First-principles data

compound & symmetry & case & functional & remark & result \\
\hline
orthorhombic zirconium dioxide & No. 29 & Li in an interstitial position (Li$_{i}$) & hybrid DFT (HSE06) & further charges may be stable & zero-phonon line (ZPL) for hole capture at q = 0 4.99 eV; relaxation energy for hole capture in charge state 0 1.06 eV; mean phonon energy ħω for hole capture at q = 0 63 meV; lower-bound Huang-Rhys factor for capture of a hole by the defect with charge 0 16.8; classical hole capture barrier from the configuration coordinate diagram (initial charge 0) 3.65 eV; PL peak position for radiative hole capture by the 0 charge state 3.93 eV \\
beta-TeO2 & Pbca & interstitial H & r2SCAN+rVV10 with HSE06 band edges & further charges may be stable & (−1/+1) CTL above the VBM 2.89 eV; (−1/+1) CTL below the CBM 0.41 eV \\